Simulation summary

* triclinic Nb₁₀O₄₇Sr₂₂ in P1, triclinic: DFT-HSE06 calculated bandgap 4.46 eV